Calculated properties

GW (G₀W₀@r²SCAN) predicts that SrPt₄P₆ (strontium platinum phosphide) (C2/c) has a theoretical bandgap energy of 0.7 eV.

HSE06 gives HoSb (holmium antimonide) (Fm3̄m) (remark: 4f levels left out) a theoretical bandgap energy of 0.0 eV.

HSE06 gives YIn(BO3)2 (R-3) a theoretical bandgap energy of 5.8 eV.

HSE06 gives BaHI (P4/nmm) a theoretical bandgap energy of 3.6 eV.